First-principles data

When a Zn atom (bonded to 4 O at 1.94 to 2.07 Å) in amorphous InGaZnO4 of low density (5.24 g/cm³) (defect-free, quenched sample 4) is calculated with r2SCAN with semicore states (remark: such values missed their lab check; a learned potential made the glass), the ⁶⁷Zn quadrupole coupling constant (C_Q) is 20.5 MHz.